We ran transition-state theory on rev-vdW-DF2//r2SCAN+rVV10 (no better than guessing on published processes) on the initial uptake of (cyclopentadienyl)tris(dimethylamido)hafnium after the inhibitor N,N-dimethylaniline (100 Pa; a layer with a one-molecule gap in each cell wherever it stays) on bare ruthenium(0001) versus amorphous HfO2, OH coverage 6.7 nm⁻² (precursor at 10 Pa) (remark: this method missed its lab check on sticking probabilities; first steps on ideal surfaces, not a film's selectivity; one patch of a glass that a learned potential made; this approach missed its lab check on selectivity; uptake on Ru(0001) may be too high) and found that its log10 uptake rate on Ru(0001) minus log10 uptake rate on HfO2 at 150 °C is 0.0, its log10 uptake rate on Ru(0001) minus log10 uptake rate on HfO2 at 250 °C is -0.2 and its log10 uptake rate on Ru(0001) minus log10 uptake rate on HfO2 at 350 °C is -1.1.